Calculated properties

Task: estimate the PBEsol+D3 result for a sheet of Sn3S4Se2 (+0.75% biaxial strain in its plane) (remark: doubtful).
Answer: m_e* 0.36 m_0

Task: estimate the DFT-PBEsol result for RbLiH2Br2Cl2 (space group C2) (+2.4% uniaxial strain along [010]).
Answer: m_e* 0.41 m_0

Q: What does r²SCAN+D3(BJ) give for GaSF (space group No. 156) (at p = 2 GPa)?
A: The m_e* is 0.28 m_0.

Task: estimate the DFT-r2SCAN result for SrO₂ (space group No. 62) (at p = 10 GPa).
Answer: m_e* 1.23 m_0

Task: estimate the DFT-HSE06 result for KMgBiI₆ (space group No. 149) (biaxially strained by +1.5% in the (0001) plane) (remark: doubtful).
Answer: m_e* 1.08 m_0

Task: estimate the DFT-PBEsol result for high-temperature hexagonal BaAl₂O₄.
Answer: m_e* 0.43 m_0

Q: What does TM give for WSe₂ (space group No. 187) (under biaxial strain of +3% in the (0001) plane, other dimensions fixed)?
A: The m_e* is 0.44 m_0.

Q: What does rSCAN give for TiSi₂O₆ (space group No. 5) (sheared by +3.6% between the [001] and [010] axes) (remark: doubtful)?
A: The m_e* is 6.72 m_0.